DFT (r2SCAN) predicts that the manganese carbide Mn4C (Pm-3m, cubic) has a B_0 of 103 GPa. r²SCANh gives Ga7Al8BAs8P8 (P1) a calculated band gap with SOC of 1.99 eV, a D_calc of 3.89 g/cm³ and an E_hull (compound itself excluded from the hull) of 81 meV/atom. DFT (r2SCAN) predicts that beta-ZnPrPO (R-3m, rhombohedral) has an atomic volume of 18.1 A^3/atom. r²SCAN+D4 gives the tantalum molybdenum oxide Ta2Mo2O11 (R-3m, rhombohedral) a ΔH_f of -2.58 eV per atom. DFT (r2SCAN) gives Li4GaTiSi2O12P (Cc, monoclinic) an atomic volume of 10.6 A^3/atom. r²SCAN (on a learned potential's structures, which DFT didn't relax again where its forces were small, with any size correction from that potential's own relaxations) gives the yttrium gallium oxide Y4Ga2O9 (P2_1/c, monoclinic) a diffusion barrier of oxygen vacancies along the easiest route of 0.94 eV. RPBE gives the (001) facet of barium aluminum germanide BaAl2Ge2 (I4/mmm, tetragonal) an oxygen adsorption energy calculated with the RPBE functional of -0.033 eV. DFT (r2SCAN) gives the strontium cobalt iodide Sr2Co2I (P6_3/mmc, hexagonal) (remark: the magnetic order is undecided) a magnetization M of 0.00 μB/atom. r²SCAN+rVV10 gives LaPdBi (F-43m) a magnetization M of 0.00 μB/atom. DFT (r2SCAN) predicts that CaCo2Ga3 (Cmcm) has a D_calc of 6.20 g/cm³, an E_hull (compound itself excluded from the hull) of 25 meV/atom, a cohesive energy of 3.68 eV per atom and an electronic DOS g(E_F) of 0.52 per eV per atom. DFT (r2SCAN) gives intermetallic Co5Ir2 (C2/m, monoclinic) a ΔH_f of 0.04 eV per atom. r²SCAN+rVV10 gives Ba3Pt2Bi3 (Cmcm) an atomic volume of 31.1 A^3/atom.